NbWMo2S8 (P1) was studied in DFT (LDA), where its N(E) within ~0.4 eV of E_F equals 0.239 states/eV per atom.